First-principles data

We ran hybrid DFT (HSE06) on rhombohedral ZnCdSn₂O₆ (R3) (remark: doubtful: it includes the strain energy of another functional's geometry) and found that its ΔH_mix relative to CdSnO₃ (R3̄) and ZnSnO₃ (R3̄) is 10.48 meV/atom.